Calculated properties

| Formula | Symmetry | System | Functional | Remark | Result |
|---|---|---|---|---|---|
| monoclinic hafnium dioxide | P2_1/c, No. 14 | barium dopant on a hafnium site (Ba_{Hf}), μ_tot(q = +1) = 1 μB, μ_tot(q = 0) = 0 μB | DD-r2SCAN | such values missed their lab check | effective phonon energy (charge +1, along the +1/0 configuration coordinate) 31 meV; relaxation energy (charge 0, from the geometry of charge +1) 1.44 eV; Huang Rhys factor (charge 0, from the geometry of charge +1) 38; effective phonon energy (charge 0, along the +1/0 configuration coordinate) 33 meV; emission width at 0 K (electron capture at charge +1) 0.59 eV |
| beta-silicon nitride | - | silicon–vacancy defect pair (Si_{N}–Va_{N}), first N site 3-coordinate by Si, mean 1.73 Å, second N site 3-coordinate by Si, mean 1.74 Å, spin-only moments 1 μB (charge +3) and 0 μB (charge +2) | DFT-r2SCAN | the pair isn't bound at some charges; one charge would lose its carrier to a band; such values missed their lab check | effective phonon energy (charge +3, along the +3/+2 configuration coordinate) 48 meV; relaxation energy (charge +2, from the geometry of charge +3) 0.63 eV; Huang Rhys factor (charge +2, from the geometry of charge +3) 9.6; effective phonon energy (charge +2, along the +3/+2 configuration coordinate) 53 meV; emission width at 0 K (electron capture at charge +3) 0.53 eV |
| IGZO | P2/m, No. 10 | zinc–hydrogen defect pair (Zn_{Ga}–H_{i}), cation-ordered structure, total magnetic moment 1 μB for q = +1 and 0 μB for q = 0 | HISS | such values missed their lab check | effective phonon energy (charge +1, along the +1/0 configuration coordinate) 26 meV; relaxation energy (charge 0, from the geometry of charge +1) 1.37 eV; Huang Rhys factor (charge 0, from the geometry of charge +1) 41; effective phonon energy (charge 0, along the +1/0 configuration coordinate) 30 meV; emission width at 0 K (electron capture at charge +1) 0.52 eV |